{"formula": "Ni4MgS5", "sg": "I4/mmm", "xc": "r²SCAN+rVV10", "largest atomic moment [μB]": 1.27, "magnetisation [T]": 0.00, "lead of parallel spins over the best other order [meV per magnetic atom]": -293}
{"formula": "SrCa5Mn2As2F10", "sg": "R-3m", "xc": "r²SCAN+U", "largest atomic moment [μB]": 3.92, "magnetisation [T]": 0.00, "lead of parallel spins over the best other order [meV per magnetic atom]": -127}
{"formula": "AuNi2", "sg": "P2/c", "xc": "r2SCAN", "remark": "the magnetic order is undecided", "largest atomic moment [μB]": 0.85, "magnetisation [T]": 0.44, "size of the spin polarisation at Fermi level [%]": 62, "lead of parallel spins over the best other order [meV per magnetic atom]": 0.0}
{"formula": "MnSnVO6", "sg": "P21212", "xc": "r²SCAN+U+rVV10", "remark": "the magnetic order is undecided", "largest atomic moment [μB]": 3.91, "magnetisation [T]": 0.49, "size of the spin polarisation at Fermi level [%]": 100, "lead of parallel spins over the best other order [meV per magnetic atom]": 0.0}